Simulation summary

Formula, Symmetry, System, Theory, Remark, Result
Ag2UO4, "I4/mmm, #139", -, GGA-PBEsol, -, directionally averaged hole effective mass (harmonic mean) 1.127 mₑ; Voigt–Reuss–Hill shear modulus 25.85 GPa; VRH-averaged elastic modulus E 72.03 GPa; second-order elastic constant C11 176.7 GPa; second-order elastic constant C12 79.71 GPa
rhombohedral perovskite LAO, -, +4.5% shear strain between [0001] and [11-20], GGA-PBEsol, -, directionally averaged hole effective mass (harmonic mean) 1.375 mₑ; median photon energy hν for optical transitions 8.855 eV; strain-induced change in total energy 6.413 meV atom⁻¹; τ_shear 4.581 GPa
calcium indate (CaIn2O4), "I4/mmm, #139", -, r²SCAN, -, directionally averaged hole effective mass (harmonic mean) 1.611 mₑ
Ba6TiO8, "Fm-3m, #225", -, GGA-PBEsol, -, directionally averaged hole effective mass (harmonic mean) 0.985 mₑ; Voigt–Reuss–Hill shear modulus 43.27 GPa; VRH-averaged elastic modulus E 110.9 GPa; second-order elastic constant C12 52.88 GPa; second-order elastic constant C44 40.63 GPa
Mg2AgCl5, Cmcm, -, r²SCAN, doubtful, directionally averaged hole effective mass (harmonic mean) 7.787 mₑ
Mg3Zn2CdS3Se3, "Cm, #8", -, mBJ, -, directionally averaged hole effective mass (harmonic mean) 0.688 mₑ
sulfuryl chloride (SO2Cl2), "Fdd2, #43", at 1 GPa, HSE06+D3, doubtful, directionally averaged hole effective mass (harmonic mean) 6.205 mₑ
Ge2ZnO2Cl2, C2/m, -, HLE17, doubtful, directionally averaged hole effective mass (harmonic mean) 2.666 mₑ